Calculated properties

formula & case & theory & remark & E_seg at the most stable segregation site, relative to a substitutional site in bulk NiSi2 (negative if bound) [eV] \\
\hline
Cl on the Si site at the Σ11 (113)[1-10] symmetric tilt grain boundary in fluorite NiSi2 & one solute atom per 0.72 nm² & DFT (PBEsol) & not checked against measurements & -1.69 \\